At the a mean-field microkinetic model on optB88-vdW//rev-vdW-DF2 (worse than guessing on published processes) level, thermal ALD of Mo on Mo(110) from MoH2(EtCp)2, then O2, then NH3 (doses: 10 Pa for 2 s then 100 Pa for 10 s then 100 Pa for 10 s, with 5 s purges) (remark: this model missed its lab check; the precursor already loosens a ligand as it lands; the model has no sink for the precursor's carbon, so any that stays limits growth; saturation is unsure, as dense layers rebuild the surface; no growth of Mo, with solid MoO2 favoured; that may be false, as this functional puts deposition too far uphill) shows a net Mo growth per cycle at 100 °C of 0.00 atoms/nm², a net Mo growth per cycle at 200 °C of 0.00 atoms/nm² and a net Mo growth per cycle at 300 °C of 0.00 atoms/nm².